First-principles data

r2SCAN+rVV10 predicts that C12H12Fe2O8S2 [P-1] has a ΔE_f of -0.45 eV/atom.
r2SCAN+rVV10 predicts that AgAuGa2Te4 [I-4] has a volume per atom of 29.8 Å³ per atom.
r2SCAN meta-GGA gives AgIn [P21/m] (remark: metallic, and in good metals electrons carry most of the heat) a Pugh ratio (K/G) of 4.17, a longitudinal sound velocity of 3.12 km s⁻¹, a transverse elastic wave velocity v_t of 1.33 km s⁻¹, a mean acoustic wave velocity of 1.50 km s⁻¹, a T_Debye of 162 K and an amorphous limit of the lattice thermal conductivity of 0.42 W/(m K).
r2SCAN+U predicts that Ca2CoNpO6 [P21/c] has an E_above_hull of 27 meV/atom and a crystallographic density D_x of 6.19 g/cm³.
HSE06 hybrid DFT predicts that Gd2IrO6 [P2_12_12_1] has a calculated smallest valence-to-conduction band separation at the same k-point of 2.23 eV.
r2SCAN meta-GGA predicts that LaNi4Au8 [I4/mmm] has a mean atoms-in-molecules (AIM) charge on La of 1.78 e, a mean atoms-in-molecules (AIM) charge on Ni of 0.25 e and a mean atoms-in-molecules (AIM) charge on Au of -0.35 e.
r2SCAN meta-GGA gives Zr4PtC2 [Cmcm] a mean atoms-in-molecules (AIM) charge on Zr of 1.67 e, a mean atoms-in-molecules (AIM) charge on Pt of -2.36 e and a mean atoms-in-molecules (AIM) charge on C of -2.16 e.
r2SCAN meta-GGA gives calcium oxide (CaO) [Cmcm] an electron DOS effective mass of 0.56 m_0, a N_c at room temperature of 1.1e+19 cm⁻³, an energy separation to the next conduction band of 1.56 eV, a hole mass of 1.0 m_0, a hole DOS effective mass of 1.7 m_0 and a N_V (300 K) of 5.3e+19 cm⁻³.
r2SCAN meta-GGA predicts that LaCu3 [Pnma] has a ρ × λ (worst axis) of 30.3 ×10⁻¹⁶ Ω m².
r2SCAN meta-GGA gives Ir3ZnB2 [Pmma] an ε_2 at 0.5 eV excluding the intraband (Drude) term of 53, an ε_2 at 0.75 eV excluding the intraband (Drude) term of 30, an ε_2 at 1 eV excluding the intraband (Drude) term of 21, an ε_2 at 1.25 eV excluding the intraband (Drude) term of 15, an ε_2 at 1.5 eV excluding the intraband (Drude) term of 13 and an ε_2 at 2 eV excluding the intraband (Drude) term of 12.
r2SCAN meta-GGA predicts that V7Ga3H2 [Cmmm] has a real part of the dielectric function at 633 nm of -2.4 and an imaginary dielectric function ε_2(633 nm) of 25.
r2SCAN meta-GGA predicts that Ba2Tb2Cu2Ti2O11 [P4/mmm] (remark: 4f levels left out) has a calculated smallest valence-to-conduction band separation at the same k-point of 1.21 eV.
r2SCAN meta-GGA predicts that Sn5Sb [P6/mmm] has an occupation n_5p per Sb atom of 3.2 and a barycentre of the filled part of the Sb 5p band referenced to the Fermi energy of -3.12 eV.
r2SCAN+rVV10 gives Na2Cu2PuTe4 [C2/m] a net magnetization of 0.00 μB/atom.
r2SCAN meta-GGA predicts that BaTaS3 [Pnma] has a 5d-projected local density of states at the Fermi level per eV per barium atom of 0.065, a 5d-projected local density of states at the Fermi level per eV per tantalum atom of 1.01 and a 3p-projected local density of states at the Fermi level per eV per sulfur atom of 0.10.
r2SCAN meta-GGA predicts that Mn3Co [P4/mmm] has an occupation n_3d per Mn atom of 5.6, a barycentre of the filled part of the Mn 3d band referenced to the Fermi energy of -3.11 eV, an occupation n_3d per Co atom of 7.9 and a barycentre of the filled part of the Co 3d band referenced to the Fermi energy of -2.17 eV.
r2SCAN+rVV10 shifted to the HSE06 gap predicts that TlHg2AlCl4 [P1] has a n(0) of 2.23, an electronic dielectric constant of 4.97, an index of refraction at 589 nm of 2.51, a birefringence in the long-wavelength limit of 0.322, an optical anisotropy Δn (589 nm) of 0.687 and a direct absorption edge (α = 1 μm⁻¹) of 2.48 eV.
r2SCAN meta-GGA predicts that CsLiLa2O4 [Cmcm] has a NN Li–O separation of 1.97 Å, a NN La–O separation of 2.35 Å and a NN Cs–O separation of 3.24 Å.
r2SCAN meta-GGA gives Mg5In4Bi [P4/mmm] a V_zz at the Bi nucleus of 19.3 ×10²¹ V/m², a bismuth electric field gradient (EFG) asymmetry parameter of 0.00, an absolute value of the nuclear quadrupole coupling constant of bismuth of 197 MHz and a highest NQR transition frequency for Bi of 32.8 MHz.
r2SCAN meta-GGA gives HfMo7 [Im-3m] an unscreened free-carrier plasma energy ħω_p of 7.01 eV, a lowest volume plasmon energy E_p of 11.21 eV, a plasmonic FOM (−Re ε/Im ε) at 633 nm of 0.07, a solar absorptivity of the opaque material of 32 %, a daylight transmittance of a 10 nm film of 13 % and an average interband contribution to Im(ε) in the 800–2500 nm range of 38.
r2SCAN meta-GGA gives AcFeIO6 [P312] an E_above_hull of 65 meV/atom, an atomization energy per atom of 4.60 eV/atom, a crystallographic density D_x of 6.43 g/cm³ and a formation energy per atom including spin-orbit coupling of -1.646 eV/atom.
r2SCAN meta-GGA predicts that CaPd3Zn2 [P6/mmm] has a CIELAB lightness L* of 83, a CIELAB red-green coordinate a* of -4, a b* value of 2 and a CIELAB chroma of 5.
r2SCAN meta-GGA gives AcRh3Sn2 [P6/mmm] a DOS at E_F with SOC of 0.32 per eV per atom.
r2SCAN meta-GGA gives Nb4Co2C [Fd-3m] a ΔE_f of -0.30 eV/atom.